[LDA] Y3GeTe2 (No. 71), (100) surface plane, 6.3 Å film: N(E) within ~0.2 eV of E_F = 0.780 states/eV per atom
[r2SCAN+rVV10] Ta5Pd (No. 123), (110) surface plane, 9.3 Å film: N(E) within ~0.2 eV of E_F = 0.987 states/eV per atom
[HSE06] RhAu3Cu4 (No. 12), (100) surface plane, 6.0 Å film: electron work function = 4.83 eV
[r2SCAN+D3(BJ)] TaWS3Se (Cm): N(E) within ~0.4 eV of E_F = 0.447 states/eV per atom
[GW (G₀W₀@PBE)] H2Cd2O3 (P-3m1), sheet, 1 layer: calculated minimum direct band gap = 2.597 eV
[GGA-PBEsol] MnRuNiAl (F-43m), (110) surface, 4.1 Å film: surface energy γ = 2.27 J/m^2
[r²SCAN] WMoPtAl9 (P312), neutral W-on-Al antisite (site 2 of 4), 36-atom cell: average outward displacement of the defect's nearest neighbors = -0.007 Å, greatest distance moved by any host atom = 0.043 Å
[LDA] Au12Ag3Zn (P4/mmm), neutral Au vacancy (site 1 of 5), 32-atom cell: N(E) within ~0.4 eV of E_F = 0.287 states/eV per atom
[HSEsol] Mg3La3Pt2Pd (No. 189), (10-10) surface plane, 19.8 Å film: N(E) within ~0.2 eV of E_F = 0.680 states/eV per atom
[HSE06] Ca2MnN3 (No. 2), (001) surface plane, 11.5 Å film: net spin moment = 0.17 Bohr magnetons per atom
[SevenNet-0 (machine-learned potential)] In2SiO5 (No. 2), neutral vacancy on the Si sublattice (site 1 of 2), 32-atom cell, from the pure elements: E_form = 14.51 eV
[vdW-DF3-opt1] YPt2Ge (P63/mmc), (11-20) surface, 10.8 Å film: N(E) within ~0.2 eV of E_F = 0.522 states/eV per atom
[HSE06] NaBaHgBi (No. 216): enthalpy of formation = -0.70 eV/atom
[r2SCANh] Zn8N4HF3 (C222): calculated bandgap energy = 2.37 eV
[GGA-PBEsol] Sr2AuCu (No. 11), Na at the Sr position (next to 3 Au and 4 Cu), 1 in 16: energy of substitution = 0.78 eV
[HSE06] ZrNb2N (P4/nmm), (100) surface, 6.6 Å film: electron work function = 3.39 eV